DFT results

ZnO (P63mc), Sn on Zn's site at the threading edge (a-type) dislocation, Burgers vector 1/3⟨11-20⟩, line along [0001], glide plane (1-100), core structure: 8 ring, one defect per 10.4 Å of line | r²SCAN | distance from Sn to its nearest atom (in the bulk, charge +2): 1.97 Å | Löwdin charge of Sn (in the bulk, charge +2): 1.56 e